Simulation summary

Within r2SCAN+rVV10//rev-vdW-DF2, Al(C2H5)F2(ads) → AlF2(ads) + C2H5(ads) on mixed-terminated (Al/Ir) IrAl(110) (remark: this method puts whole depositions too far uphill) is found to have an energy change of the surface reaction, each species adsorbed on its own of -0.24 eV.
The reaction [C4H9O3P]H* + HfCl4 → [C4H9O3P]HfCl3* + HCl at a full inhibitor layer of butylphosphonic acid (bound by BuPO3H2 → PC4H10O3* + H*; 3.8 per nm²) on bare C54-TiSi2(001) slab (1.57 nm² cell) was studied in optB88-vdW//r2SCAN+rVV10 (remark: not checked against measurements; a chelated product may be lower; the slab has a lower form), where its reaction energy with the products still adsorbed, referenced to the separated reactants equals -0.86 eV and its ΔEr for non-interacting reactants going to non-interacting products equals -0.97 eV.
Within rev-vdW-DF2//r2SCAN+rVV10, the reaction ZnEt2 → ZnEt* + Et* (ZnEt2 = diethylzinc) at a full inhibitor layer of aniline (bound by aniline → C6H6N* + ½ H2; 2.6 per nm²), less one molecule per cell, on Mo(110) (clean surface) (1.54 nm² cell) (remark: not checked against measurements) is found to have a reaction energy with the products still adsorbed, referenced to the separated reactants of -2.08 eV.
the loss of one H atom from adsorbed CH2C(C)CC(CH)CH2 to the Ru(10-15) surface, leaving CH2C(C)CC(CH)CH* and H* was studied in optB88-vdW//rev-vdW-DF2 (remark: not checked against measurements), where its energy change of the surface reaction, each species adsorbed on its own equals 0.53 eV.